DFT results

| compound | symmetry | system | functional | remark | result |
|---|---|---|---|---|---|
| HfZrO4 | P-1 | Sb on Zr's site, an ordered alloy | DD-RSH-CAM | this method missed its lab check | highest stable charge 1 e; lowest stable charge -1 e |
| *NH3 → *NH2 + *H on (CH3)3CN*-precovered Mo(110), 2.9 (CH3)3CN* nm⁻² | - | 1.75 nm² cell | rev-vdW-DF2 | - | N-H distance in the transition state (breaking bond) 1.33 Å; magnitude of the transition state's imaginary frequency (rigid slab) 1273 cm-1; net Bader charge on the adsorbate in the transition state -0.32 e; zero-point correction to the forward barrier -0.18 eV |
| HgTl | Pm-3m, No. 221 | r2SCAN structure | HSE06 + Boltzmann transport with a constant mean free path | the same calculation in r2SCAN missed its lab check | apparent carrier density from the size of the mean Hall coefficient at 295 K 2.40 ×10²² cm⁻³; Hall mobility at 295 K per nm of mean free path 2.92 cm²/(V s) |
| a-SiC:H with 42 at.% H (modeled as Si40C44H60) | - | reaction Si-Si + HF → Si-F + H-Si of one molecule with one Si-Si bond, at one 2.49 Å bond picked for a low product, with the attacked Si bonded to 1 H, 2 C and 1 Si, and the leaving Si to 3 C and 1 Si at angles of 98°, 107° and 135° to the bond | PBE0-D3(BJ) on r2SCAN+rVV10 geometries | the glass is a bond-switching model | theoretical gap of the cell at Γ (before the molecule comes) 4.47 eV; theoretical gap of the cell at Γ (with the molecule beside it, before it reacts) 4.46 eV; theoretical gap of the cell at Γ (at the transition state) 3.80 eV; theoretical gap of the cell at Γ (in the product) 4.55 eV |
| aqueous cleavage of the Zn-O bond of Zn(OH)(H2O)2-OSn(OH)3 (a cluster model of an oxide of In, Ga, Zn or Sn, such as IGZO or ITO) by HF with H3O⁺ | - | 3 further explicit waters, etchant at 1 mol/L, its parts already together, a path on which the metal first binds the new group | PBE0-D3(BJ)/SMD//B3LYP-D4 | this method missed its lab check; the metal has fewer neighbors than in many solids, so may react far more easily than its film; the metal may hold too few waters; ωB97M-V's barriers on metals are below measured ones; forms with a further bridge, which can be much lower, were left out | Gibbs energy barrier at 25 °C (largest rise from the reactants or any minimum reached first) 16.8 kJ/mol; log10 of the Eyring rate per bond in s⁻¹ (25 °C, 1 mol/L of preassociated etchant) 9.9 |
| Si0.5Ge0.5(100), with OH on each dimer's Si and H on its Ge, on alternate sides of the row | - | band of the Ge-H stretch of GeH bonded to two Ge and Si (mixed with the Ge-H stretch of GeH bonded to Ge and two Si; one mode per cell), 1.2 nm² cell | DFT (PBEsol) | one random arrangement of the alloy | mean length of the stretching bonds 1.551 Å |
| isolated Sc⁰–Cr⁰ atom pair | - | lowest electronic state found, positive if the Cr end is positive | scalar-relativistic r2SCAN | - | dipole moment (1.1 Å apart) 0.47 D; dipole moment (1.2 Å apart) 0.01 D; dipole moment (1.3 Å apart) -0.47 D; dipole moment (1.4 Å apart) -2.92 D; dipole moment (1.5 Å apart) -2.77 D; dipole moment (1.6 Å apart) -2.68 D |
| wurtzite Al0.67Sc0.33N with La on 8.33% of the cation sites | - | (0001) film at +1% biaxial strain, one quasi-random Al28Sc16La4N48 cell, single domain | DFT (PBEsol) | not checked against measurements | elastic constant C11 236 GPa; elastic constant C12 131 GPa; elastic constant C13 120 GPa; elastic constant C33 177 GPa; elastic constant C44 83 GPa |